Calculated properties

tetramanganese nitride (space group Pm-3m, no. 221), (110) in-plane biaxial strain of +3%, no out-of-plane cell relaxation
functional: DFT-PBEsol
remark: doubtful: the run may have ended in a false, metastable or unconverged electronic or spin state
density of states within about 0.2 eV of the Fermi level: 1.045 states/eV per atom
spin polarisation near the Fermi level: 54.87 %
largest spin moment on one atom: 3.309 μB
magnetocrystalline anisotropy (positive for an easy axis): 0.012 meV/atom
magnetocrystalline anisotropy per volume (positive for an easy axis): 0.184 MJ/m³
orbital moment of the most magnetic element: 0.027 μB
expt.: Mn4N (Pm-3m): magnetic anisotropy constant 0.088 MJ/m³ (uniaxial Ku, epitaxial (100) film on MgO(001), c/a 0.99, sputtered film); unstrained Mn4N (Pm-3m): ordered moment 4 μB (for Mn, corner site, approximate)

TiLi (space group P4/nmm)
functional: DFT-r2SCAN
density of states within about 0.2 eV of the Fermi level: 0.816 states/eV per atom
mean Fermi velocity: 2.724 10⁵ m/s

HfTiNbSn (space group P4mm, no. 99), ε_biax = +1.6% in the (001) plane
functional: DFT-PBEsol
density of states within about 0.2 eV of the Fermi level: 0.721 states/eV per atom
mean Fermi velocity: 3.471 10⁵ m/s
energy relative to the unstrained cell: 5.501 meV/atom
mean in-plane stress, positive in tension: 3.076 GPa

Bi2SbS2 (space group C2/m, no. 12), ε_biax = +4.5% in the (001) plane
functional: DFT-PBEsol
density of states within about 0.2 eV of the Fermi level: 0.062 states/eV per atom
energy relative to the unstrained cell: 15.43 meV/atom
mean in-plane stress, positive in tension: 2.018 GPa

dhcp aluminum, ε_biax = +0.75% in the (0001) plane
functional: DFT-PBEsol
density of states within about 0.2 eV of the Fermi level: 0.399 states/eV per atom
mean Fermi velocity: 12.96 10⁵ m/s
energy relative to the unstrained cell: 1.113 meV/atom
mean in-plane stress, positive in tension: 1.314 GPa

Ir2PbGa2 (space group P63/mmc)
functional: DFT-HSE06
density of states within about 0.2 eV of the Fermi level: 0.293 states/eV per atom

Co2Pt (space group Cmcm, no. 63)
functional: DFT (LDA)
density of states within about 0.2 eV of the Fermi level: 0.779 states/eV per atom
spin polarisation near the Fermi level: -54.94 %
largest spin moment on one atom: 1.724 μB
magnetocrystalline anisotropy (positive for an easy axis): 0.480 meV/atom
magnetocrystalline anisotropy per volume (positive for an easy axis): 6.532 MJ/m³
orbital moment of the most magnetic element: 0.045 μB

Ta2OsIr2NiZn2 (space group P-4m2, no. 115)
functional: DFT-r2SCAN
remark: doubtful: it relaxed to a cell whose proportions differ from the given one's by over 8%
density of states within about 0.2 eV of the Fermi level: 0.317 states/eV per atom